Computed values

compound; symmetry; functional; remark; ΔH_mix relative to Nb₃Co₄Ge₄ (Immm) and Zr₃Co₄Ge₄ (Immm) [meV per atom]
orthorhombic zirconium niobium cobalt germanide (ZrNb₂Co₄Ge₄); Immm; HISS; doubtful: it includes the strain energy of another functional's geometry; -1.453